{"formula": "hexagonal Zr₆FeAl₂", "sg": "P6̄2m, #189", "case": "neutral aluminum vacancy, 27-atom cell", "xc": "r²SCAN", "mean outward shift of the defect site's first shell of neighbours [Å]": -0.038, "largest shift of a host atom [Å]": 0.275}
{"formula": "rhombohedral NaLa₂NbO₆", "sg": "R3, #146", "case": "neutral lanthanum vacancy (site 2 of 2), 30-atom cell", "xc": "HSE06", "mean outward shift of the defect site's first shell of neighbours [Å]": 0.410, "largest shift of a host atom [Å]": 0.963}
{"formula": "trigonal Au₃Ag₅In₄", "sg": "P3m1, #156", "case": "neutral indium vacancy (site 3 of 4), 48-atom cell", "xc": "r²SCAN", "mean outward shift of the defect site's first shell of neighbours [Å]": -0.092, "largest shift of a host atom [Å]": 0.231}
{"formula": "monoclinic La₆SiP₂S₃", "sg": "C2/m, #12", "case": "neutral lanthanum vacancy (next to 2 P, 3 S and 1 Si), 36-atom cell", "xc": "r²SCAN", "mean outward shift of the defect site's first shell of neighbours [Å]": 0.135, "largest shift of a host atom [Å]": 0.187}
{"formula": "monoclinic InGa₃Al₂Sb₆", "sg": "C2, #5", "case": "neutral gallium vacancy (site 2 of 3), 36-atom cell", "xc": "r²SCAN", "mean outward shift of the defect site's first shell of neighbours [Å]": -0.222, "largest shift of a host atom [Å]": 0.245}
{"formula": "Ir2PdSi2", "sg": "P4/mbm", "case": "neutral Si vacancy, 40-atom cell", "xc": "r²SCAN", "mean outward shift of the defect site's first shell of neighbours [Å]": -0.011, "largest shift of a host atom [Å]": 0.149}
{"formula": "trigonal Sr₃TiAl₂O₉", "sg": "P3̄m1, #164", "case": "neutral strontium vacancy (site 1 of 2), 45-atom cell", "xc": "r²SCAN", "mean outward shift of the defect site's first shell of neighbours [Å]": 0.054, "largest shift of a host atom [Å]": 0.084}
{"formula": "cubic Ni₆In₂C", "sg": "Fm3̄m, #225", "case": "neutral carbon vacancy, 36-atom cell", "xc": "r²SCAN", "mean outward shift of the defect site's first shell of neighbours [Å]": -0.019, "largest shift of a host atom [Å]": 0.042}
{"formula": "Ga7PSb6", "sg": "P1", "case": "neutral Sb vacancy (site 1 of 6), 28-atom cell", "xc": "r²SCAN", "mean outward shift of the defect site's first shell of neighbours [Å]": -0.246, "largest shift of a host atom [Å]": 0.774}
{"formula": "Cd2ZnTe3", "sg": "Pm", "case": "neutral Zn vacancy (site 1 of 2), 24-atom cell", "xc": "r²SCAN", "mean outward shift of the defect site's first shell of neighbours [Å]": -0.100, "largest shift of a host atom [Å]": 0.183}
{"formula": "LaAlTa2O8", "sg": "Cm", "case": "neutral Al-on-Ta antisite (site 2 of 2), 24-atom cell", "xc": "PBEsol", "mean outward shift of the defect site's first shell of neighbours [Å]": -0.048, "largest shift of a host atom [Å]": 0.621}
{"formula": "rhombohedral Sc₈Bi₃AsTe₄", "sg": "R3̄m, #166", "case": "neutral antisite bismuth on the tellurium sublattice (site 2 of 2), 32-atom cell", "xc": "r²SCAN", "mean outward shift of the defect site's first shell of neighbours [Å]": -0.007, "largest shift of a host atom [Å]": 0.024}
{"formula": "Ni3Cu2Ga", "sg": "Cmmm", "case": "neutral Ga-on-Cu antisite, 36-atom cell", "xc": "r²SCAN", "mean outward shift of the defect site's first shell of neighbours [Å]": 0.010, "largest shift of a host atom [Å]": 0.074}
{"formula": "ZrCd", "sg": "P4/nmm", "case": "neutral Cd vacancy, 36-atom cell", "xc": "r²SCAN", "mean outward shift of the defect site's first shell of neighbours [Å]": -0.028, "largest shift of a host atom [Å]": 0.073}
{"formula": "tetragonal VCrPd₁₄", "sg": "P4/mmm, #123", "case": "neutral palladium vacancy (site 1 of 5), 32-atom cell", "xc": "PBEsol", "mean outward shift of the defect site's first shell of neighbours [Å]": -0.029, "largest shift of a host atom [Å]": 0.030}
{"formula": "triclinic SrCa₃Rh", "sg": "P1̄, #2", "case": "neutral rhodium vacancy, 30-atom cell", "xc": "r²SCAN", "mean outward shift of the defect site's first shell of neighbours [Å]": 0.106, "largest shift of a host atom [Å]": 0.304}
{"formula": "Ca2Cu3ZnGa4", "sg": "P-4m2", "case": "neutral Ga-on-Cu antisite (4-fold site), 30-atom cell", "xc": "r²SCAN", "mean outward shift of the defect site's first shell of neighbours [Å]": 0.096, "largest shift of a host atom [Å]": 0.098}
{"formula": "hexagonal CsIrS₂", "sg": "P6₃/mmc, #194", "case": "neutral cesium vacancy, 32-atom cell", "xc": "r²SCAN", "mean outward shift of the defect site's first shell of neighbours [Å]": 0.000, "largest shift of a host atom [Å]": 0.043}
{"formula": "WPd12", "sg": "Im-3", "case": "neutral W-on-Pd antisite, 26-atom cell", "xc": "r²SCAN", "mean outward shift of the defect site's first shell of neighbours [Å]": -0.037, "largest shift of a host atom [Å]": 0.095}
{"formula": "trigonal Cd₄HgZnS₆", "sg": "P3m1, #156", "case": "neutral cadmium vacancy (site 4 of 4), 36-atom cell", "xc": "r²SCAN", "mean outward shift of the defect site's first shell of neighbours [Å]": -0.140, "largest shift of a host atom [Å]": 0.171}
{"formula": "trigonal CaBi₂O₆", "sg": "P3̄1m, #162", "case": "neutral bismuth vacancy, 27-atom cell", "xc": "r²SCAN", "mean outward shift of the defect site's first shell of neighbours [Å]": -0.306, "largest shift of a host atom [Å]": 0.943}
{"formula": "rhombohedral Au₂Cu₃", "sg": "R3̄m, #166", "case": "neutral gold vacancy, 35-atom cell", "xc": "r²SCAN", "mean outward shift of the defect site's first shell of neighbours [Å]": -0.058, "largest shift of a host atom [Å]": 0.245}
{"formula": "hexagonal Sc₂ZrS₃", "sg": "P6₃/mmc, #194", "case": "neutral sulfur vacancy (next to 3 Sc and 3 Zr), 36-atom cell", "xc": "r²SCAN", "mean outward shift of the defect site's first shell of neighbours [Å]": -0.030, "largest shift of a host atom [Å]": 0.136}
{"formula": "triclinic HgGa₂S₂Se₂", "sg": "P1, #1", "case": "neutral sulfur vacancy (site 2 of 2), 35-atom cell", "xc": "HSE06", "mean outward shift of the defect site's first shell of neighbours [Å]": -0.292, "largest shift of a host atom [Å]": 1.322}